First-principles data

| formula | space group | functional | remark | result |
|---|---|---|---|---|
| CsCo24Ge26 | C2 | r²SCAN | - | calculated energy band gap 0.00 eV |
| trigonal Ni1 S6 Ti2 Tl1 | P3̄1m, trigonal | r²SCAN | the magnetic order is undecided | magnetic moment per atom 0.10 μB/atom |